Q: What does vdW-DF3-opt2 give for C12H12Cl4N2Ni in P-1 (on the lattice of C12H12Cl4N2Pd)?
A: The electron effective mass is 1.03 electron masses.